DFT results

Calculations on a B atom (in BBr2; bonded to 2 Br, and to 3 Cu of the surface) of reacted BBr3 (split into BBr2 (on Cu) and Br (on Cu)) on bare Cu(111) surface (adsorption density 1.14 nm⁻²) with r2SCAN+rVV10 (remark: other products may be lower) yield a B-Br bond length (min) of 1.98 Å, a longest B–Br bond of 2.02 Å, a smallest r(B–Cu) to a substrate atom of 2.04 Å, a largest B(adsorbate)–Cu(surface) bond distance of 2.19 Å and a vertical position with respect to the top non-H surface atom prior to adsorption of 1.6 Å.